We ran HSE (25% exact exchange in Si, 33% in Ge) defect energies with mass action on Ga-doped Ge (10^20.3 cm⁻³) grown at 900 °C and found that its common logarithm of the solubility per cubic centimeter is 20.72.

When CuBr–CuI mixed crystal with 30% CuI and Li impurities at a density of 10^16 cm⁻³ (growth conditions: 100 °C, anion share 0.7) is calculated with VASP (PBEsol with hybrid band edges) (remark: a lower limit), the common logarithm of the solubility per cubic centimeter is 21.50.

When GaSb, doped with 10^20.56 cm⁻³ Be, grown at 700 °C with anion share 0.9 is calculated with HSE (33% exact exchange) defect energies in mass action, the common logarithm of the solubility per cubic centimeter is 20.23.

We ran HSE with 33% exact exchange on CuGaSe2, doped with 10^18.5 cm⁻³ Li, grown at 650 °C with anion share 1 and copper share 0.75 (remark: a lower limit) and found that its common logarithm of the solubility per cubic centimeter is 21.50.

When GaP with 30% GaAs, doped with 10^18 cm⁻³ Mg, grown at 1000 °C with anion share 0.9 and 10^−1 bar of hydrogen, annealed at 550 °C is calculated with HSE (33% exact exchange) defect and phase energies in mass action, the common logarithm of the solubility per cubic centimeter is 18.36 and the supersaturation in energy terms is -0.176 eV.

When GaSe, doped with 10^16.6 cm⁻³ Cd and 10^16 cm⁻³ O, grown at 750 °C with anion share 1 is calculated with HSE06 defect and phase energies in mass-action equilibrium, the common logarithm of the solubility per cubic centimeter is 16.74 and the supersaturation in energy terms is -0.0532 eV.